Computed values

La2Hg3 in I4/mmm
functional: r2SCAN meta-GGA
remark: the magnetic order is undecided
largest atomic moment: 0.07 μB
magnetisation: 0.02 T
size of the spin polarisation at Fermi level: 2 %